Calculated properties

r²SCAN gives a neutral rhodium vacancy (V(Rh)) in L12 Rh3Ti (Rh-rich) an energy of formation of 2.6 eV.
r²SCAN+rVV10 gives a neutral Cd vacancy in chalcopyrite CdGeAs2 (I-42d) (Cd-rich) an energy of formation of 1.8 eV.
r²SCAN gives a neutral rhodium vacancy (V(Rh)) in B2CaRh2 (Fddd) (Rh-rich) an energy of formation of 3.7 eV.
r²SCAN+rVV10 predicts that a neutral copper vacancy (V(Cu)) in copper metasilicate (Pmma) (Cu-rich) has an energy of formation of 3.6 eV.
r²SCAN+rVV10 predicts that a neutral zinc vacancy (V(Zn)) in Mg3Te4Zn (P-43m) (Zn-rich) has an energy of formation of 3.4 eV.
r²SCAN gives a neutral yttrium vacancy (V(Y)) in LaO12Y7 (C2/c) (site 4e at 0 0.22 0.25, Y-rich) an energy of formation of 13.5 eV.
r²SCAN+rVV10 gives a neutral hydrogen vacancy (V(H)) in ClHLu (R-3m) (H-rich) an energy of formation of 0.7 eV.
r²SCAN predicts that a neutral calcium vacancy (V(Ca)) in CaO3PdSr (C2/m) (Ca-rich) has an energy of formation of 7.2 eV.
r²SCAN predicts that a neutral boron vacancy (V(B)) in Al2B2Ru3 (Cmmm) (B-rich) has an energy of formation of -1.2 eV.
r²SCAN gives a neutral Ga vacancy in Ba4GaSbO8 (Cmmm) (Ga-rich) an energy of formation of 8.2 eV.
r²SCAN+U predicts that a neutral O vacancy in SrTi4O8 (P-1) (site 2i at 0.32 0.19 0.33, O-rich) has an energy of formation of 6.1 eV.
r²SCAN gives a neutral Sb vacancy in Ga8SbAs7 (F-43m) (Sb-rich) an energy of formation of 3.0 eV.